formula; system; functional; remark; result
acetylacetone (enol) adsorbed on α-cristobalite SiO2(101) with 4.9 single silanols per nm²; coverage 0.61 per nm², intact; ωB97M-V//r2SCAN+rVV10; the same calculation in r2SCAN+rVV10 missed its lab check; Ead (negative values indicate attraction to the surface) -1.01 eV
vacant O site near the interface of orthorhombic-phase Hf0.5Zr0.5O2(100) on amorphous SiO2; 0.3 Å into the orthorhombic Hf0.5Zr0.5O2 from interface 2, total charge +1, reaction: H in the O vacancy → the vacancy + H on a nearby anion; r2SCAN + harmonic transition-state theory; "one path at one site in one model; only H's modes are counted; no tunnelling; not checked against measurements"; "forward H/D kinetic isotope effect at 125 °C 2.1; forward H/D kinetic isotope effect at 400 °C 1.7; H/D KIE for the reverse step at 125 °C 4.2; H/D KIE for the reverse step at 400 °C 2.5"
thermal CoAl ALD on CoAl(110) with mixed Al/Co termination (first precursor Co(Me-amd)2, second precursor AlH(CH3)2); doses: 10 Pa for 2 s then 100 Pa for 10 s, with 5 s purges, Me-amd: N,N'-dimethylacetamidinate; a mean-field microkinetic model on RPBE//rev-vdW-DF2 (worse than guessing on published processes); "this model missed its lab check; the model has no sink for the precursor's carbon, so any that stays limits growth; no growth of CoAl, with solid C favoured; that may be false, as this functional puts deposition too far uphill"; "net growth per cycle of aluminum at a deposition temperature of 100 °C 0.00 atoms/nm²; net growth per cycle of cobalt at a deposition temperature of 100 °C 0.00 atoms/nm²; net growth per cycle of aluminum at a deposition temperature of 200 °C 0.00 atoms/nm²; net growth per cycle of cobalt at a deposition temperature of 200 °C 0.00 atoms/nm²"
the reaction CH3O* → HCHO* + H* on Al-terminated Al3Ta(110); -; rev-vdW-DF2; this method missed its lab check; energy barrier for the surface reaction from the adsorbed initial state 1.88 eV